Within mBEEF, Al1 Co2 Mn1 (space group Pm-3m, cubic) is found to have a theoretical band gap of 0.00 eV. Within WC, Bi2LaAlO6 (space group R3) is found to have a theoretical band gap of 2.84 eV. Al3 La1 Pd2 Rh1 Y2 (space group Amm2, orthorhombic) (+3% strain along [001], no Poisson relaxation) was studied in OFR2, where its theoretical band gap equals 0.00 eV. Cr1 F4 Sr1 (space group I4/mcm, tetragonal) (opposite spins on successive (101) layers) was studied in LAK, where its theoretical band gap equals 2.90 eV. B4 Ni2 Ta1 (space group Immm, orthorhombic) (pressurized to 1.5 GPa) was studied in HSE03, where its theoretical band gap equals 0.00 eV. Within rVV10, Fe2 N1 Ni1 Pt1 (space group P4/mmm, tetragonal) (pressurized to 5 GPa) is found to have a theoretical band gap of 0.00 eV. Te1 Tl2 (space group P-3m1, trigonal) was studied in SCAN, where its theoretical band gap equals 0.22 eV. Within HSE12s+SOC, Ir3 Ru3 Ti2 (space group P-3m1, trigonal) is found to have a theoretical band gap of 0.00 eV.